thermal ALD of TiSi2 on Si-terminated C54-TiSi2(111) from Ti(N(CH3)2)3Cp, then SiH4, then H2, doses: 10 Pa for 2 s then 100 Pa for 10 s then 100 Pa for 10 s, with 5 s purges / a mean-field microkinetic model on optB88-vdW//rev-vdW-DF2 (worse than guessing on published processes) (remark: this model missed its lab check; the model has no sink for the precursor's carbon, so any that stays limits growth; saturation is unsure, as dense layers rebuild the surface; no growth of TiSi2, with solid SiC favoured; that may be false, as this functional puts deposition too far uphill) / net Si growth per cycle (400 °C) 0.00 atoms/nm² / net Ti growth per cycle (400 °C) 0.00 atoms/nm²
thermal atomic layer deposition of WSi2 from WCl6 followed by Si2H6 on the Si-terminated (112) surface of tetragonal WSi2, doses: 10 Pa for 2 s then 100 Pa for 10 s, with 5 s purges / a mean-field microkinetic model on optB88-vdW//rev-vdW-DF2 (worse than guessing on published processes) (remark: this model missed its lab check; some by-products' volatility is assumed; saturation is unsure, as dense layers rebuild the surface; no growth of WSi2, with solid WCl4 favoured; that may be false, as this functional puts deposition too far uphill) / net Si growth per cycle (100 °C) 0.00 atoms/nm² / net W growth per cycle (100 °C) 0.00 atoms/nm²